Computed values

formula; space group; functional; result
CaNi5Ga7; No. 44; r2SCAN; "principal component of the electric field gradient at the calcium site 1.03 ×10²¹ V/m²; asymmetry parameter of the electric field gradient at Ca 0.83; Ca quadrupolar coupling magnitude 1.02 MHz; Ca NQR frequency ν_NQR (highest line) 0.202 MHz"
Sr3Rh4Sn4; No. 217; r2SCAN; "principal component of the electric field gradient at the strontium site -13.0 ×10²¹ V/m²; asymmetry parameter of the electric field gradient at Sr 0.00; Sr quadrupolar coupling magnitude 96.1 MHz; Sr NQR frequency ν_NQR (highest line) 16.0 MHz; principal component of the electric field gradient at the rhodium site -1.83 ×10²¹ V/m²; asymmetry parameter of the electric field gradient at Rh 0.00"
C18H20Cl6N2Si2; No. 2; r²SCAN+rVV10; "principal component of the electric field gradient at the nitrogen site -9.36 ×10²¹ V/m²; asymmetry parameter of the electric field gradient at N 0.36; N quadrupolar coupling magnitude 4.63 MHz; N NQR frequency ν_NQR (highest line) 3.88 MHz; principal component of the electric field gradient at the silicon site -3.50 ×10²¹ V/m²; asymmetry parameter of the electric field gradient at Si 0.49"
LiInAl2Cl8; No. 164; r²SCAN+rVV10; "principal component of the electric field gradient at the lithium site 0.037 ×10²¹ V/m²; asymmetry parameter of the electric field gradient at Li 0.00; Li quadrupolar coupling magnitude 0.036 MHz; Li NQR frequency ν_NQR (highest line) 0.018 MHz; principal component of the electric field gradient at the indium site -3.52 ×10²¹ V/m²; asymmetry parameter of the electric field gradient at In 0.00"
BaLa2In2S7; No. 55; r2SCAN; "principal component of the electric field gradient at the barium site 0.86 ×10²¹ V/m²; asymmetry parameter of the electric field gradient at Ba 0.81; Ba quadrupolar coupling magnitude 4.93 MHz; Ba NQR frequency ν_NQR (highest line) 2.72 MHz; principal component of the electric field gradient at the lanthanum site -8.32 ×10²¹ V/m²; asymmetry parameter of the electric field gradient at La 0.84"
ScNiIr2; P4/mmm; r2SCAN; "principal component of the electric field gradient at the scandium site -1.30 ×10²¹ V/m²; asymmetry parameter of the electric field gradient at Sc 0.00; Sc quadrupolar coupling magnitude 6.92 MHz; Sc NQR frequency ν_NQR (highest line) 1.48 MHz; principal component of the electric field gradient at the nickel site 1.93 ×10²¹ V/m²; asymmetry parameter of the electric field gradient at Ni 0.00"
VNiPt; No. 44; r2SCAN; "principal component of the electric field gradient at the vanadium site 0.30 ×10²¹ V/m²; asymmetry parameter of the electric field gradient at V 0.74; V quadrupolar coupling magnitude 0.379 MHz; V NQR frequency ν_NQR (highest line) 0.076 MHz; principal component of the electric field gradient at the nickel site 2.43 ×10²¹ V/m²; asymmetry parameter of the electric field gradient at Ni 0.75"
C6H15Cl2N; No. 2; r²SCAN+rVV10; "principal component of the electric field gradient at the nitrogen site -2.85 ×10²¹ V/m²; asymmetry parameter of the electric field gradient at N 0.23; N quadrupolar coupling magnitude 1.41 MHz; N NQR frequency ν_NQR (highest line) 1.14 MHz"
Ca4Ti4GeSi3O20; No. 1; r2SCAN; "principal component of the electric field gradient at the germanium site 2.42 ×10²¹ V/m²; asymmetry parameter of the electric field gradient at Ge 0.45; Ge quadrupolar coupling magnitude 11.5 MHz; Ge NQR frequency ν_NQR (highest line) 1.88 MHz"
NiRhIr2; No. 119; r2SCAN; "principal component of the electric field gradient at the nickel site -1.66 ×10²¹ V/m²; asymmetry parameter of the electric field gradient at Ni 0.00; Ni quadrupolar coupling magnitude 6.50 MHz; Ni NQR frequency ν_NQR (highest line) 3.25 MHz; principal component of the electric field gradient at the rhodium site 1.01 ×10²¹ V/m²; asymmetry parameter of the electric field gradient at Rh 0.00"
ScZr2Mn9; No. 5; r2SCAN; "principal component of the electric field gradient at the scandium site 1.00 ×10²¹ V/m²; asymmetry parameter of the electric field gradient at Sc 0.55; Sc quadrupolar coupling magnitude 5.33 MHz; Sc NQR frequency ν_NQR (highest line) 1.11 MHz; principal component of the electric field gradient at the zirconium site 3.64 ×10²¹ V/m²; asymmetry parameter of the electric field gradient at Zr 0.86"
Sc4AgZn3; No. 123; r2SCAN; "principal component of the electric field gradient at the silver site -1.82 ×10²¹ V/m²; asymmetry parameter of the electric field gradient at Ag 0.00"
La2Cu3Ga5; No. 115; r2SCAN; "principal component of the electric field gradient at the lanthanum site -4.27 ×10²¹ V/m²; asymmetry parameter of the electric field gradient at La 0.94; La quadrupolar coupling magnitude 21.3 MHz; La NQR frequency ν_NQR (highest line) 4.12 MHz"
SrCuSF; No. 129; r2SCAN; "principal component of the electric field gradient at the strontium site -0.046 ×10²¹ V/m²; asymmetry parameter of the electric field gradient at Sr 0.00; Sr quadrupolar coupling magnitude 0.337 MHz; Sr NQR frequency ν_NQR (highest line) 0.056 MHz; principal component of the electric field gradient at the copper site 0.46 ×10²¹ V/m²; asymmetry parameter of the electric field gradient at Cu 0.00"
MgRu2B2; No. 127; r2SCAN; "principal component of the electric field gradient at the magnesium site 0.08 ×10²¹ V/m²; asymmetry parameter of the electric field gradient at Mg 0.00; Mg quadrupolar coupling magnitude 0.362 MHz; Mg NQR frequency ν_NQR (highest line) 0.109 MHz; principal component of the electric field gradient at the ruthenium site 3.96 ×10²¹ V/m²; asymmetry parameter of the electric field gradient at Ru 0.09"
Mg2Pt3Zn4; No. 12; r2SCAN; "principal component of the electric field gradient at the magnesium site 2.12 ×10²¹ V/m²; asymmetry parameter of the electric field gradient at Mg 0.02; Mg quadrupolar coupling magnitude 10.2 MHz; Mg NQR frequency ν_NQR (highest line) 3.07 MHz"
Zr2FeRu; P4/mmm; r2SCAN; "principal component of the electric field gradient at the ruthenium site 0.42 ×10²¹ V/m²; asymmetry parameter of the electric field gradient at Ru 0.00; Ru quadrupolar coupling magnitude 4.67 MHz; Ru NQR frequency ν_NQR (highest line) 1.40 MHz"
SrAlGe; No. 194; r2SCAN; "principal component of the electric field gradient at the aluminum site 0.54 ×10²¹ V/m²; asymmetry parameter of the electric field gradient at Al 0.00; Al quadrupolar coupling magnitude 1.90 MHz; Al NQR frequency ν_NQR (highest line) 0.570 MHz; principal component of the electric field gradient at the germanium site 0.05 ×10²¹ V/m²; asymmetry parameter of the electric field gradient at Ge 0.00"
Rh3Pt8Cu2; P-1; r2SCAN; "principal component of the electric field gradient at the copper site 0.51 ×10²¹ V/m²; asymmetry parameter of the electric field gradient at Cu 0.56; Cu quadrupolar coupling magnitude 2.69 MHz; Cu NQR frequency ν_NQR (highest line) 1.41 MHz"
CaZr4S8; R-3m; r2SCAN; "principal component of the electric field gradient at the calcium site -0.76 ×10²¹ V/m²; asymmetry parameter of the electric field gradient at Ca 0.00; Ca quadrupolar coupling magnitude 0.753 MHz; Ca NQR frequency ν_NQR (highest line) 0.161 MHz"
Sr2BiV3O11; P-1; r2SCAN; "principal component of the electric field gradient at the bismuth site -11.4 ×10²¹ V/m²; asymmetry parameter of the electric field gradient at Bi 0.29; Bi quadrupolar coupling magnitude 116 MHz; Bi NQR frequency ν_NQR (highest line) 19.2 MHz"
C12H18Cl2N2PdS; P-1; r²SCAN+rVV10; "principal component of the electric field gradient at the sulfur site -15.9 ×10²¹ V/m²; asymmetry parameter of the electric field gradient at S 0.74; S quadrupolar coupling magnitude 26.7 MHz; S NQR frequency ν_NQR (highest line) 14.5 MHz"
YHSe; No. 187; r2SCAN; "principal component of the electric field gradient at the selenium site 4.75 ×10²¹ V/m²; asymmetry parameter of the electric field gradient at Se 0.00"
Ti4O3N; Pm-3m; r2SCAN; "principal component of the electric field gradient at the oxygen site -0.31 ×10²¹ V/m²; asymmetry parameter of the electric field gradient at O 0.00; O quadrupolar coupling magnitude 0.194 MHz; O NQR frequency ν_NQR (highest line) 0.058 MHz; principal component of the electric field gradient at the nitrogen site 0.00 ×10²¹ V/m²"
La2ZnRhO6; No. 148; r2SCAN; "principal component of the electric field gradient at the lanthanum site 10.9 ×10²¹ V/m²; asymmetry parameter of the electric field gradient at La 0.28; La quadrupolar coupling magnitude 54.5 MHz; La NQR frequency ν_NQR (highest line) 11.6 MHz; principal component of the electric field gradient at the zinc site 1.46 ×10²¹ V/m²; asymmetry parameter of the electric field gradient at Zn 0.33"
α-Co2Si; -; r2SCAN; "principal component of the electric field gradient at the silicon site 3.14 ×10²¹ V/m²; asymmetry parameter of the electric field gradient at Si 0.16"
SrCo2B2; I4/mmm; r2SCAN; "principal component of the electric field gradient at the strontium site -11.1 ×10²¹ V/m²; asymmetry parameter of the electric field gradient at Sr 0.00; Sr quadrupolar coupling magnitude 81.5 MHz; Sr NQR frequency ν_NQR (highest line) 13.6 MHz; principal component of the electric field gradient at the cobalt site 2.10 ×10²¹ V/m²; asymmetry parameter of the electric field gradient at Co 0.00"
LaPtSnSi; No. 11; r2SCAN; "principal component of the electric field gradient at the silicon site -2.73 ×10²¹ V/m²; asymmetry parameter of the electric field gradient at Si 0.06"
Zr2AlSi3; No. 38; r2SCAN; "principal component of the electric field gradient at the aluminum site -1.61 ×10²¹ V/m²; asymmetry parameter of the electric field gradient at Al 0.01; Al quadrupolar coupling magnitude 5.69 MHz; Al NQR frequency ν_NQR (highest line) 1.71 MHz"
CaAgSn2Te4; No. 10; r²SCAN+rVV10; "principal component of the electric field gradient at the silver site 0.91 ×10²¹ V/m²; asymmetry parameter of the electric field gradient at Ag 0.21; principal component of the electric field gradient at the calcium site 0.26 ×10²¹ V/m²; asymmetry parameter of the electric field gradient at Ca 1; Ca quadrupolar coupling magnitude 0.259 MHz; Ca NQR frequency ν_NQR (highest line) 0.050 MHz"
MoCo2Ir; No. 63; r2SCAN; "principal component of the electric field gradient at the molybdenum site -3.08 ×10²¹ V/m²; asymmetry parameter of the electric field gradient at Mo 0.58; Mo quadrupolar coupling magnitude 1.64 MHz; Mo NQR frequency ν_NQR (highest line) 0.464 MHz; principal component of the electric field gradient at the cobalt site 2.05 ×10²¹ V/m²; asymmetry parameter of the electric field gradient at Co 0.87"
NaSn2F5; No. 133; r2SCAN; "principal component of the electric field gradient at the tin site -24.9 ×10²¹ V/m²; asymmetry parameter of the electric field gradient at Sn 0.31"